We ran r²SCAN on Al8Fe4La (I4/mmm) and found that its rms displacement along one axis at 0 K (La) is 0.033 Å, its rms displacement along one axis at 0 K (Fe) is 0.040 Å and its rms displacement along one axis at 0 K (Al) is 0.051 Å. When RbBe2BO3F2 (R-3c) is calculated with r²SCAN, the mean on site force constant (Rb) is 38 N/m, the mean on site force constant (Be) is 289 N/m, the mean on site force constant (B) is 685 N/m, the mean on site force constant (O) is 420 N/m and the mean on site force constant (F) is 126 N/m. We ran r2SCAN + SOC on electrons in Sb2TeS2 (R-3m) (remark: The undoped crystal's own electrons and holes change the coefficient by 10 μV/K or more up to 10¹⁹ per cm³ at 900 K, and the second set's often at heavier doping and lower temperature too. Those values hang on the gap, and on giving electrons and holes the same relaxation time. r2SCAN usually makes a gap too narrow. HSE06 gives these bands a gap of 1.08 eV) and found that its highest power factor over relaxation time (with a coefficient of at least 100 microvolt per K, 600 K) is 36 ×10¹⁰ W/(m K² s). When holes in the valence band of PtZnLa2O6 (P2_1/c) is calculated with r2SCAN + SOC, the Seebeck coefficient at 300 K (doping 1e+18 per cm³) is 593 μV/K, the Seebeck coefficient at 300 K (doping 1e+19 per cm³) is 396 μV/K, the Seebeck coefficient at 300 K (doping 1e+20 per cm³) is 207 μV/K and the Seebeck coefficient at 300 K (doping 1e+21 per cm³) is 69 μV/K. When Ba(OH)Br (Pnma) is calculated with r²SCAN, the calculated band gap is 5.06 eV. When ordered ZnSe0.875S0.125 (F-43m) is calculated with r²SCAN, the strongest Raman line is 172 cm-1, the strongest Raman line percent of area is 28, the strongest Raman line efficiency is 15 ×10⁻⁹ per cm per sr, the total Raman efficiency is 51 ×10⁻⁹ per cm per sr and the mean electronic permittivity is 6.28. We ran HSE06 + SOC on conduction-band electrons in SrBa2F6 (Immm) and found that its Seebeck coefficient at 300 K (doping 1e+18 per cm³) is -406 μV/K, its Seebeck coefficient at 300 K (doping 1e+19 per cm³) is -215 μV/K and its Seebeck coefficient at 300 K (doping 1e+20 per cm³) is -69 μV/K. We ran HSE06 on AlInO3 (P6_3/mmc) and found that its electronic permittivity is 3.50, its refractive index is 1.87, its birefringence is 0.066, its reflectance below the gap is 0.092 and its electronic polarisability is 5.89 Å³ per formula unit. When Na2Ba6Nb2O9(PO4)2 (P-3m1) is calculated with r²SCAN (remark: has imaginary modes), the electronic permittivity is 3.55, the refractive index is 1.88, the birefringence is 0.022, the reflectance below the gap is 0.094, the electronic polarisability is 46.9 Å³ per formula unit and the highest polar longitudinal frequency is 1139 cm-1. When holes in the valence band of W4Sr7O19 (C2/m) is calculated with HSE06 + SOC (remark: The holes are so heavy that they may hop rather than move in bands, which the calculation assumes), the Seebeck coefficient at 900 K (doping 1e+18 per cm³) is 858 μV/K, the Seebeck coefficient at 900 K (doping 1e+19 per cm³) is 659 μV/K, the Seebeck coefficient at 900 K (doping 1e+20 per cm³) is 461 μV/K and the Seebeck coefficient at 900 K (doping 1e+21 per cm³) is 262 μV/K. When HfTiS4 (C2/m) is calculated with r2SCAN+rVV10, the mean on site force constant (Hf) is 192 N/m, the mean on site force constant (Ti) is 131 N/m and the mean on site force constant (S) is 135 N/m. We ran r²SCAN on Cr2N (P-31m) and found that its mean linear thermal expansion (100 K) is 3.1 ppm/K, its mean linear thermal expansion (200 K) is 7.0 ppm/K, its mean linear thermal expansion (300 K) is 9.1 ppm/K, its mean linear thermal expansion (400 K) is 10.2 ppm/K, its mean linear thermal expansion (500 K) is 10.8 ppm/K and its mean linear thermal expansion (700 K) is 11.4 ppm/K. When Cr2N (P-31m) is measured, the linear thermal expansion coefficient is 9.36 10⁻⁶/K (hexagonal). When TeSe3O9 (Cc) is calculated with HSE06, the electronic permittivity is 3.69, the refractive index is 1.92, the birefringence is 0.078, the reflectance below the gap is 0.099 and the electronic polarisability is 21.8 Å³ per formula unit. We ran r²SCAN on Sc4SeS5 (C2/m) (at 600 K) and found that its frequency below which heat is carried (50%) is 66 cm-1 and its frequency below which heat is carried (90%) is 172 cm-1. We ran r²SCAN on La3ONS2 (C2/m) and found that its electron Frohlich coupling is 2.35, its electron polaron binding is 113 meV, its electron polaron mass is 1.8 m_e and its mean longitudinal polar phonon is 47 meV. We ran r2SCAN + SOC on pyrite-type ZnSe2 (remark: The undoped crystal's own electrons and holes change the coefficient by 10 μV/K or more up to 10¹⁸ per cm³ at 900 K, and the second set's often at heavier doping and lower temperature too. Those values hang on the gap, and on giving electrons and holes the same relaxation time. r2SCAN usually makes a gap too narrow. HSE06 gives these bands a gap of 1.64 eV) and found that its undoped conductivity over relaxation time (600 K) is 0.00032 ×10¹⁸ per Ω m s and its undoped conductivity over relaxation time (900 K) is 0.022 ×10¹⁸ per Ω m s. We ran HSE06 on CsC3ON3 (P2_1/c) and found that its electronic permittivity is 2.56, its refractive index is 1.60, its birefringence is 0.272, its reflectance below the gap is 0.053 and its electronic polarisability is 11.7 Å³ per formula unit. We ran r2SCAN+rVV10 on mackinawite (FeS) (remark: may be too low, without LO-TO splitting) and found that its highest phonon frequency is 355 cm-1. We ran r²SCAN on Zn2OSe (I-42d) (evaluated at temperature T = 300 K) and found that its frequency below which heat is carried in 100 nm grains (50%) is 61 cm-1 and its frequency below which heat is carried in 100 nm grains (90%) is 154 cm-1. We ran r²SCAN on Sr3P14 (P2_1/c) and found that its rms displacement along one axis at 298 K (Sr) is 0.146 Å and its rms displacement along one axis at 298 K (P) is 0.127 Å. When AlNb4C3 MAX phase is calculated with r2SCAN + SOC (remark: The undoped crystal's own electrons and holes change the coefficient by 10 μV/K or more up to 10²¹ per cm³ at 300 K, up to 10²¹ at 600 K and up to 10²¹ at 900 K, and the second set's often at heavier doping and lower temperature too. Those values, of which some even have their sign reversed, hang on the overlap, and on giving electrons and holes the same relaxation time. r2SCAN can close a real gap. HSE06 gives these bands no gap), the undoped carriers of each sign (300 K) is 6e+21 per cm³, the undoped carriers of each sign (600 K) is 6e+21 per cm³ and the undoped carriers of each sign (900 K) is 6e+21 per cm³. We ran r2SCAN+rVV10 on Cd2SrSb2 (P-3m1) (evaluated at temperature T = 300 K) and found that its median free path (heat carriers) is 52 nm, its median speed (heat carriers) is 1.7 km/s and its median lifetime (heat carriers) is 28 ps. When LaTeF (P-6m2) is calculated with r²SCAN, the electronic permittivity is 7.06, the ionic permittivity is 10.5, the refractive index is 2.66, the birefringence is 0.136, the reflectance below the gap is 0.205 and the electronic polarisability is 11.7 Å³ per formula unit. When Al4Y4O11 (Pm) is calculated with r²SCAN (remark: signs depend on the cell's orientation), the piezoelectric strain coefficient (d11) is 0.3 pC/N, the piezoelectric strain coefficient (d12) is 0.0 pC/N, the piezoelectric strain coefficient (d13) is 1.1 pC/N, the piezoelectric strain coefficient (d15) is 3.5 pC/N, the piezoelectric strain coefficient (d24) is 1.7 pC/N and the piezoelectric strain coefficient (d26) is -2.4 pC/N.